At the optB88-vdW level, TiSn2SiO8 (space group P3m1, no. 156) (remark: doubtful: it includes the strain energy of another functional's geometry) shows a ΔEf of -1.99 eV/atom.